Within r2SCAN meta-GGA, orthorhombic YRhB₄ [No. 55] is found to have a ΔEf of -0.67 eV per atom.
Within r2SCAN meta-GGA, monoclinic niobium diphosphide [No. 12] is found to have a ΔEf of -0.77 eV per atom.
CdSb2O6 [P-31m] was studied in r²SCAN+rVV10, where its ΔEf equals -1.60 eV per atom.
Within DFT (PBE), orthorhombic Ta₃Ni₄Be₂Si₂ [No. 71] is found to have a ΔEf of -0.45 eV per atom.